{"formula": "K3Pd8Hg", "sg": "P3m1", "xc": "r²SCAN", "magnetic moment per atom [Bohr magnetons per atom]": 0.0}
{"formula": "ScZrAs2", "sg": "R-3m", "xc": "r²SCAN", "magnetic moment per atom [Bohr magnetons per atom]": 0.0}